DFT results

Formula; Symmetry; experiment; Functional; Remark; Theoretical band gap [eV]
tetragonal Zn2OSe; I-42d; -; HSE06 hybrid DFT; -; 1.8
cubic intermetallic Sr6Mg19Al4; F-43m; -; r2SCAN meta-GGA; -; 0.0
apatite-type Ba5(AsO4)3F; -; -; HSE06 hybrid DFT; -; 6.2
Sc3FeC4; Immm; band gap 0 eV (a metal, no gap); r2SCAN meta-GGA; -; 0.0
hexagonal AgZnSiO2(BO3); P65; -; r2SCAN meta-GGA; -; 2.4
hexagonal lithium magnesium oxide Li2MgO2; P63/mmc; -; HSE06 hybrid DFT; -; 5.3
rhombohedral SRO (SrRuO3); R-3; SrRuO3 (phase not stated): band gap 0 eV (metallic, no gap); r2SCAN meta-GGA; -; 0.7
orthorhombic rubidium sodium indium arsenide Rb2NaInAs2; Ibam; -; HSE06 hybrid DFT; -; 1.3
orthorhombic intermetallic MgVOsIr; Pmma; -; r2SCAN meta-GGA; -; 0.0
trigonal yttrium silver scandium sulfide YAg4Sc3S8; P3m1; -; r2SCAN meta-GGA; -; 1.9
triclinic Nb3MoTe6OF23; P1; -; HSE06 hybrid DFT; -; 2.5
trigonal strontium iridium oxide Sr3IrO6; P-31c; -; r2SCAN meta-GGA; -; 1.1
beta-gallium(II) sulfide; P63/mmc; band gap 2.5 eV; HSE06 hybrid DFT; -; 2.3
hexagonal Ti5Ta3Al2B4C4; P63/mmc; -; r2SCAN meta-GGA; -; 0.0
Gd8V7O24; P-1; -; HSE06 hybrid DFT; -; 0.7
NaSr2YMg8N8; C2/m; -; DD-RSH-CAM with spin-orbit coupling; -; 3.4
AcBi12Sc11O36; P1; -; r2SCAN meta-GGA; -; 2.8
monoclinic CdSe2O5; C2/c; -; DD-r2SCANH with spin-orbit coupling; -; 5.8
monoclinic calcium mercury telluride CaHgTe2; C2/m; -; HSE06 hybrid DFT; -; 1.8
Ca2HfZrO6; R3; -; G0W0 with spin-orbit coupling; -; 7.4
orthorhombic copper zinc oxide CuZn23O24; Cmmm; -; r2SCANh; -; 2.1
Na2Al2Si2Te2Se5S; P1; -; DD-r2SCANH with spin-orbit coupling; -; 3.3
LuHfTaO6; P212121; -; HSE06 hybrid DFT; -; 5.8
rhombohedral W3Te3Se; R-3; -; HSE06 hybrid DFT; without spin-orbit coupling; 0.0
tetragonal strontium ferrate(VI) (SrFeO4); I41/amd; -; HSE06 hybrid DFT; -; 3.2
monoclinic Lu2TeSI2; P21/m; -; HSE06 hybrid DFT; -; 2.5
monoclinic ZnB12H12; C2/c; -; HSE06 hybrid DFT; -; 5.8
rhombohedral lithium dysprosium oxide LiDyO2; R-3m; -; HSE06 hybrid DFT; 4f levels left out; 5.9
ZnTiMoO6; Pbcn; -; HSE06 hybrid DFT; -; 3.7
triclinic hafnium titanium oxide HfTi3O8; P-1; -; HSE06 hybrid DFT; -; 4.8
Sr3Mg4ON4; P2/m; -; HSE06 hybrid DFT; -; 2.8
GeSi7; Pbam; -; r2SCAN+rVV10; -; 1.0